First-principles data

1. C8H6N4O8 [P21/c]: r2SCAN+rVV10 C 2p orbital occupancy per atom 2.7, barycentre of the filled part of the C 2p band referenced to the valence band edge Ev -4.76 eV, H 1s orbital occupancy per atom 0.7, barycentre of the filled part of the H 1s band referenced to the valence band edge Ev -5.35 eV, O 2p orbital occupancy per atom 4.2, barycentre of the filled part of the O 2p band referenced to the valence band edge Ev -3.96 eV
2. Sc2AgGa3 [No. 69]: DFT-r2SCAN mean atomic volume 18 Å^3/atom
3. ScMnCoSi2 [No. 119]: DFT-r2SCAN ε2 at 0.5 eV excluding the intraband (Drude) term 27, ε2 at 0.75 eV excluding the intraband (Drude) term 31, ε2 at 1 eV excluding the intraband (Drude) term 41, ε2 at 1.25 eV excluding the intraband (Drude) term 27, ε2 at 1.5 eV excluding the intraband (Drude) term 20, ε2 at 2 eV excluding the intraband (Drude) term 18
4. Y4CoAu3 [No. 123]: DFT-r2SCAN colour parameter L* 68, CIELAB a* 5, CIE 1976 b* coordinate 4, C*ab 6
5. Mn3Ni12Ag [No. 123]: DFT-r2SCAN ΔHf -0.1 eV per atom
6. LaGe [Cmcm]: DFT-r2SCAN elastic tensor component C44 41.4 GPa, elastic tensor component C55 59.4 GPa, elastic tensor component C66 42.6 GPa
7. K2PaMoO6 [No. 139]: DFT-r2SCAN net magnetic moment μ 0.0 Bohr magnetons per atom
8. ZrCrSi [No. 139]: DFT-r2SCAN shortest Cr–Si bond length 2.58 Å, shortest Zr–Si bond length 2.75 Å
9. K2LiScBr6 [Fm-3m]: r2SCAN+rVV10 energy separation between the two highest valence bands 0.00 eV
10. SrAu3Ga [No. 194]: DFT-r2SCAN (remark: metallic, and in good metals electrons carry most of the heat) Pugh ratio (K/G) 4.04, longitudinal wave speed cL 3.00 km s⁻¹, transverse sound velocity 1.29 km s⁻¹, average sound velocity 1.46 km s⁻¹, Debye temperature 155 K, minimum lattice thermal conductivity 0.40 W/m·K
11. Cd2AsCl2 [No. 14]: r2SCAN+rVV10 shifted to the HSE06 gap theoretical excess of the optical onset over the energy gap 0.57 eV, E_onset (direct absorption, α = 10/μm) 3.23 eV, direct contribution to the absorption coefficient at 589 nm 0.058 per μm, ideal solar cell efficiency for a 0.5 μm thick absorber with direct absorption only 11.8 %
12. CoIn2Te4 [No. 121]: r2SCAN+rVV10 effective mass of electrons in the (001) plane 0.53 m0, c-axis electron effective mass 0.34 m0
13. Sc2CoAgGa4 [No. 38]: DFT-r2SCAN average Bader volume of Sc 11.7 Å³, average Bader volume of Co 16.3 Å³, average Bader volume of Ag 20.6 Å³, average Bader volume of Ga 17.8 Å³
14. HfTiAsP [No. 164]: DFT-r2SCAN abs(CQ) for Ti 8.93 MHz, position of the highest-frequency peak in the titanium NQR spectrum 1.91 MHz, Vzz at the As nucleus -0.66 ×10²¹ V/m², EFG asymmetry parameter η at the As site 0.00, abs(CQ) for As 4.98 MHz, position of the highest-frequency peak in the arsenic NQR spectrum 2.49 MHz
15. AgCuSe [Pnma]: DFT-r2SCAN mean Bader effective charge QB of Ag 0.27 e, mean Bader effective charge QB of Cu 0.34 e, mean Bader effective charge QB of Se -0.61 e
16. SrRh2O4 [No. 62]: DFT-r2SCAN electron mass parallel to the a-axis 1.1 m0, c-axis electron effective mass 1.1 m0, electron m* (∥ b) 1.3 m0
17. YMoO4 [No. 15]: r2SCAN+U rate of change of the band gap with pressure -8.6 meV/GPa, theoretical derivative of the band gap with respect to ln V 1.38 eV, theoretical hydrostatic deformation potential of the lowest direct gap (dE/d ln V) 1.42 eV, log-log slope of magnetic moment versus volume 0.19, K 161 GPa
18. Sr3Pd [No. 63]: r2SCAN+rVV10 elastic tensor component C11 44.2 GPa, elastic tensor component C12 14.0 GPa, elastic tensor component C13 16.9 GPa, elastic tensor component C22 31.3 GPa, elastic tensor component C23 9.0 GPa, elastic tensor component C33 28.9 GPa
19. SrPuO4 [No. 12]: DFT-r2SCAN electron effective mass me* at 6° from the (001) normal 3.8 m0, electron m* (∥ b) 5.2 m0, effective mass of electrons at an angle of 6° to the crystallographic a axis 32 m0
20. CaCu4As2 [No. 136]: DFT-r2SCAN average Bader volume of Ca 12.8 Å³, average Bader volume of Cu 13.0 Å³, average Bader volume of As 21.6 Å³
21. Ba4Sm2Cu2O9 [No. 118]: r2SCAN+U shortest Cu–O bond length 1.93 Å, shortest Sm–O bond length 2.26 Å, shortest Ba–O bond length 2.61 Å
22. Ni3Pt2Zn4 [C2/m]: DFT-r2SCAN ε2 at 0.5 eV excluding the intraband (Drude) term 75, ε2 at 0.75 eV excluding the intraband (Drude) term 48, ε2 at 1 eV excluding the intraband (Drude) term 37, ε2 at 1.25 eV excluding the intraband (Drude) term 31, ε2 at 1.5 eV excluding the intraband (Drude) term 25, ε2 at 2 eV excluding the intraband (Drude) term 17
23. DyCuW2O8 [No. 2]: DFT-r2SCAN (remark: 4f levels left out) rate of change of the band gap with pressure -43.9 meV/GPa, theoretical derivative of the band gap with respect to ln V 3.81 eV, K 86.9 GPa
24. Rb3La3PuO8 [No. 166]: r2SCAN+U Rb 4p orbital occupancy per atom 5.9, barycentre of the filled part of the Rb 4p band referenced to the valence band edge Ev -11.04 eV, La 5d orbital occupancy per atom 1.2, barycentre of the filled part of the La 5d band referenced to the valence band edge Ev -2.65 eV, La 4f orbital occupancy per atom 0.2, barycentre of the filled part of the La 4f band referenced to the valence band edge Ev -1.79 eV